First-principles data

Within TASK, Ge on Ga's site near the interface of amorphous HfO2 on amorphous InGaZnO4 (2.9 Å into the amorphous InGaZnO4 from interface 1) (remark: one site in one model; shallow levels aren't counted) is found to have a stable charge across the gap of amorphous InGaZnO4 of 1 e.